DFT results

1. SnLa3Mg2 (No. 65), +2.4% uniaxial strain along [010], other dimensions held: r2SCAN meta-GGA mean distance to the nearest neighbour 3.426 Å, shortest distance from La to its first shell of neighbours 3.412 Å, longest distance from La to its first shell of neighbours 4.018 Å
2. NiW3MoSi7 (No. 25): vdW-DF2 (remark: doubtful: it includes the strain energy of another functional's geometry) formation energy 0.41 eV/atom